Computed values

Within PET-MAD-S 1.6 (machine-learned potential), 21R-carborundum is found to have a ΔHf of 0.5 eV per atom. Experimentally, SiC (phase not stated) has a formation enthalpy of -65.3 kJ/mol (298 K, marked uncertain).

Within DFT (PBE), a two-dimensional crystal of ordered W₀.₅Mo₀.₅O₃ (strained -2% along both in-plane axes) is found to have a mean NN distance of 1.799 Å, a geometric thickness (center to center of the outermost atoms) of 6.692 Å, a min. Mo–1NN distance of 1.677 Å and a longest Mo–neighbour distance in the first coordination sphere of 1.677 Å.

Within SCAN, LiC (Immm, no. 71) (under biaxial strain of +4.5% in the (001) plane) is found to have a lowest optical phonon frequency at Γ (imaginary shown as negative) of 272.7 1/cm.

Within DFT (PBEsol), Al₅InN₆ (Cm, no. 8) (ε_[100] = -1.5%, uniaxial) is found to have an a-axis lattice constant of 16.34 Å, a b of 3.185 Å, a c-axis length of 5.135 Å, a density of 4.147 g/cc, a mean NN distance of 1.900 Å and a min. N–1NN distance of 1.837 Å.